Simulation summary

With DFT (r2SCAN), we obtain for CaNiAl<sub>5</sub> [P4/mmm] a volume of 17.2 Å³ per atom.

With DFT (r2SCAN), we obtain for YAu<sub>8</sub>Zn<sub>2</sub> [C2/m] a volume of 17.7 Å³ per atom.

With DFT (r2SCAN), we obtain for Rb<sub>2</sub>KVH<sub>6</sub> [Fm-3m] a volume of 16.9 Å³ per atom.

Calculations on Cu<sub>2</sub>HgI<sub>3</sub>Cl [Cm] with r²SCAN+rVV10 yield a volume of 30.3 Å³ per atom.